Calculated properties

DFT-PBE predicts that rhombohedral Na2TaNbO6 [R3] (biaxially strained by +1.5% in the (0001) plane) has a lowest optical-branch frequency at the BZ center (negative for an imaginary mode) of 61.79 cm^-1.

SevenNet-l3i5 (machine-learned potential) gives PbSrSb4O12 [P-31m] a lowest optical-branch frequency at the BZ center (negative for an imaginary mode) of 58.14 cm^-1.

PET-OMAD-S (machine-learned potential) predicts that Mg2SSe [P3m1] has a lowest optical-branch frequency at the BZ center (negative for an imaginary mode) of 61.30 cm^-1.

revPBE+D3(BJ) predicts that a two-dimensional (2D) nanosheet of GaS (uniaxially strained in-plane by +0.8%, normal to a shortest lattice vector) has a lowest optical-branch frequency at the BZ center (negative for an imaginary mode) of 66.31 cm^-1.

SevenNet-l3i5 (machine-learned potential) gives tetragonal RuNi2Si6 [I4/mmm] a lowest optical-branch frequency at the BZ center (negative for an imaginary mode) of 110.9 cm^-1.

PET-OMAD-S (machine-learned potential) predicts that rhombohedral GaInAsBi [R3m] has a lowest optical-branch frequency at the BZ center (negative for an imaginary mode) of 32.72 cm^-1.

DFT-r2SCAN predicts that InGa2P2As [P3m1] (at 2 GPa) has a lowest optical-branch frequency at the BZ center (negative for an imaginary mode) of 49.60 cm^-1.

PET-OMat-S (machine-learned potential) gives SrPbRu2O6 [Fm-3m] a lowest optical-branch frequency at the BZ center (negative for an imaginary mode) of -192.9 cm^-1.

MACE-MPA-0 (machine-learned potential) predicts that monoclinic MnCr2Te4 [C2/m] has a lowest optical-branch frequency at the BZ center (negative for an imaginary mode) of 67.36 cm^-1.

PET-OMAD-S (machine-learned potential) predicts that rhombohedral Ti2N [R-3m] has a lowest optical-branch frequency at the BZ center (negative for an imaginary mode) of 235.7 cm^-1.

DFT-r2SCAN gives tetragonal PbLaAlO4 [I4mm] a lowest optical-branch frequency at the BZ center (negative for an imaginary mode) of 56.14 cm^-1.

PET-OMat-S (machine-learned potential) gives rhombohedral Cr3In2 [R-3m] a lowest optical-branch frequency at the BZ center (negative for an imaginary mode) of 77.87 cm^-1.

GFN1-xTB (tight binding) predicts that SnSiGe2 [P-4m2] (+2.4% uniaxial strain along [001]) has a lowest optical-branch frequency at the BZ center (negative for an imaginary mode) of 29.90 cm^-1.

PET-MAD-S 1.6 (machine-learned potential) predicts that Nb2AlC MAX phase (at 3 GPa) has a lowest optical-branch frequency at the BZ center (negative for an imaginary mode) of 88.56 cm^-1.

SevenNet-l3i5 (machine-learned potential) gives Y2Sc3N5 [R-3m] a lowest optical-branch frequency at the BZ center (negative for an imaginary mode) of 94.95 cm^-1.

PET-OMat-S (machine-learned potential) predicts that NiAg3 [Pmm2] has a lowest optical-branch frequency at the BZ center (negative for an imaginary mode) of 63.63 cm^-1.

PET-MAD-S 1.6 (machine-learned potential) predicts that orthorhombic BAl2P2As [Imm2] has a lowest optical-branch frequency at the BZ center (negative for an imaginary mode) of 124.3 cm^-1.

MACE-MPA-0 (machine-learned potential) gives monoclinic Ga2AlBN4 [Pm] a lowest optical-branch frequency at the BZ center (negative for an imaginary mode) of -247.5 cm^-1.

DFT-PBEsol gives cubic NaTl [Fd-3m] a lowest optical-branch frequency at the BZ center (negative for an imaginary mode) of 66.98 cm^-1.

DFT-PBEsol predicts that rhombohedral Li5NCl2 [R-3m] has a lowest optical-branch frequency at the BZ center (negative for an imaginary mode) of 104.8 cm^-1.

rigid-ion Morse (force field) gives rutile GeO2 [P42/mnm] (-1.2% uniaxial strain along [001]) a lowest optical-branch frequency at the BZ center (negative for an imaginary mode) of 224.8 cm^-1.

BLYP predicts that HfGeO4 [Cmmm] (+3.6% shear strain between [001] and [100]) has a lowest optical-branch frequency at the BZ center (negative for an imaginary mode) of 135.8 cm^-1.

GFN1-xTB (tight binding) gives fluorite-type CoSi2 [Fm-3m] (biaxially strained by -1.6% in the (001) plane) a lowest optical-branch frequency at the BZ center (negative for an imaginary mode) of 285.4 cm^-1.

MACE-MPA-0 (machine-learned potential) predicts that rhombohedral Ga2AlInO6 [R3] has a lowest optical-branch frequency at the BZ center (negative for an imaginary mode) of 142.8 cm^-1.

DFT-PBEsol gives rhombohedral Zn2STe [R3m] (biaxially strained by +1.6% in the (0001) plane) a lowest optical-branch frequency at the BZ center (negative for an imaginary mode) of 50.38 cm^-1.

DFT-PBEsol gives hexagonal Sc5AlN6 [P-6m2] a lowest optical-branch frequency at the BZ center (negative for an imaginary mode) of 140.3 cm^-1, an average high-frequency dielectric constant of 7.418 and a mean long-wavelength refractive index of 2.724.

rev-vdW-DF2 gives ScBN2 [P-6m2] a lowest optical-branch frequency at the BZ center (negative for an imaginary mode) of -436.4 cm^-1.

PET-MAD-S 1.6 (machine-learned potential) gives trigonal BaAlSiH [P3m1] (-2.4% (0001) biaxial strain, out-of-plane dimension fixed) a lowest optical-branch frequency at the BZ center (negative for an imaginary mode) of 147.5 cm^-1.

DFT-PBEsol predicts that rhombohedral BaCaC2O6 [R-3m] has a lowest optical-branch frequency at the BZ center (negative for an imaginary mode) of -105.3 cm^-1, an average high-frequency dielectric constant of 2.848, a mean long-wavelength refractive index of 1.688 and a birefringence n∥ − n⊥ relative to the optic axis of -0.202. As measured, BaCaC2O6 (alstonite) has a refractive index of 1.526 (single crystal, at 589 nm, least principal value, natural, 4.25 wt% SrO).

PET-OMat-S (machine-learned potential) predicts that tetragonal InBi [P4/nmm] has a lowest optical-branch frequency at the BZ center (negative for an imaginary mode) of 30.83 cm^-1.

PET-OMAD-S (machine-learned potential) predicts that a two-dimensional (2D) nanosheet of GeS has a lowest optical-branch frequency at the BZ center (negative for an imaginary mode) of 23.24 cm^-1.

PET-OMAD-S (machine-learned potential) gives cubic CsCl [Pm-3m] (-4.5% (110) biaxial strain, out-of-plane dimension fixed) a lowest optical-branch frequency at the BZ center (negative for an imaginary mode) of 102.6 cm^-1.